Computed values

As2BGa2InP2 (space group Cm)
functional: LDA
remark: doubtful: it includes the strain energy of another functional's geometry
mixing energy relative to InGa2BAs4 and InGa2BP4 in the Cm structure: -2.096 meV per atom